Within DFT (r2SCAN), Ta12CrO33(001) surface [No. 5] (ISPIN = 1) (remark: may be polar) is found to have a surface energy γ of 1.41 J m-2.
YAu2Ga [Cmcm] was studied in revTPSS, where its theoretical density equals 11.98 g/cm^3 and its DOS at the Fermi level equals 0.48 per eV per atom.
Within DFT (r2SCAN), BaCrO3 [Pnma] is found to have a shear modulus μ of 32 GPa and a modulus of elasticity in tension of 84 GPa.
BeGe2O5 [No. 58] was studied in hybrid DFT (HSE06), where its computed band-gap energy equals 5.08 eV.
Within RPBE, Bi3Sr5O(100) surface [No. 140] is found to have an Ead of N using RPBE of 0.84 eV.
ferric vanadate (FeVO4) [No. 152] was studied in r2SCAN+U, where its enthalpy of formation equals -2.02 eV atom⁻¹. Measurements on FeVO4 (P-1) find a formation enthalpy of -277.72 kcal/mol, or -2.0072 eV/atom (298 K).
Within HSEsol, ZnGeO3 [C2/c] is found to have an enthalpy of formation of -1.71 eV atom⁻¹.
Within revTPSS, Ni2Sb [C2/m] is found to have a mean atomic volume of 14.6 Å³ per atom.
CaBiGe(OH)Se3 [C2/m] was studied in r2SCAN+rVV10, where its shear modulus μ equals 22 GPa and its modulus of elasticity in tension equals 56 GPa.
Al9O26Te4H [No. 8] was studied in DFT (r2SCAN), where its enthalpy of formation equals -2.38 eV atom⁻¹.
Within r2SCAN+rVV10, CsSi3P3 [C2/m] is found to have a mean atomic volume of 24.2 Å³ per atom.
Within DFT (r2SCAN), Pd2FeSc6(11-20) surface [No. 189] is found to have a surface energy γ of 1.22 J m-2.
Within r2SCAN+U, Mo2Ba3O9 [No. 194] is found to have a theoretical density of 5.69 g/cm^3 and a signed distance to the hull of all other phases (positive above) of 75 meV atom⁻¹.
Within DFT (r2SCAN), Ta4Hf8Sc4C15 [No. 13] is found to have a bulk modulus of 221 GPa.
zirconium trisulfide (ZrS3) [No. 11] was studied in r2SCAN+rVV10, where its mean atomic volume equals 20.9 Å³ per atom.
Fe2Sc4CsTe2 [No. 123] was studied in DFT (r2SCAN) (remark: the magnetic order is undecided), where its maximum atomic magnetic moment μ_max equals 2.28 μ_B, its saturation magnetization equals 0.05 T, its magnitude of the spin polarisation P at the Fermi energy equals 9 % and its energy gain of the FM state over the most stable alternative spin configuration equals 0.0 meV per magnetic atom.
GaIrTaLi [No. 216] was studied in hybrid DFT (HSE06), where its computed direct band gap equals 2.10 eV and its computed fundamental gap including spin–orbit effects equals 1.39 eV.
Pt7Ta [No. 123] was studied in DFT (r2SCAN), where its shear modulus μ equals 95 GPa and its modulus of elasticity in tension equals 255 GPa.
Within r2SCAN+rVV10, tin diselenide (SnSe2) [No. 137] is found to have a bulk modulus of 28 GPa.
Cs7GeAs7S15 [P1] was studied in an optimally tuned hybrid with spin-orbit coupling, where its computed band-gap energy equals 3.47 eV.
Within DFT (r2SCAN), Rh6SrAs4 [No. 187] is found to have a bulk modulus of 179 GPa.
YFe4Ge2 [P42/mnm] was studied in DFT (r2SCAN), where its shear modulus μ equals 31 GPa and its modulus of elasticity in tension equals 87 GPa.
Within r2SCAN+U, Ni2K2Si2O7 [No. 193] is found to have a mean atomic volume of 11.2 Å³ per atom.
InSc8S4(211) surface [No. 87] was studied in DFT (r2SCAN), where its electron work function equals 2.92 eV.
Mn3Si [P42/n] was studied in DFT (r2SCAN), where its bulk modulus equals 90 GPa.
Within hybrid DFT (HSE06), WMnYKO6 [No. 4] is found to have a mean atomic volume of 13.5 Å³ per atom.
Within DFT (r2SCAN), Ta2VC3 [C2/m] is found to have an enthalpy of formation of -0.62 eV atom⁻¹.
Within DFT (r2SCAN), Al4Rh5Mo31 [No. 123] is found to have an enthalpy of formation of -0.20 eV atom⁻¹.
Al3Y8AsO19 [No. 4] was studied in DFT (r2SCAN), where its mean atomic volume equals 13.2 Å³ per atom.
Sr3LaB3O9 [No. 148] was studied in an estimate of Ce³⁺'s light (r2SCAN+U ΔSCF and a learned potential's force constants, scaled to measurement), where its estimated photon energy of 5d → 4f emission from trivalent cerium equals 2.28 eV.
Within DFT (r2SCAN), the (103) surface of CaHf2N3 [Fddd] is found to have an electron work function of 1.69 eV.
Hf3GeB4 [No. 187] was studied in DFT (r2SCAN), where its theoretical density equals 11.19 g/cm^3, its signed distance to the hull of all other phases (positive above) equals 45 meV atom⁻¹, its cohesion energy equals 6.90 eV atom⁻¹ and its DOS at the Fermi level equals 0.17 per eV per atom.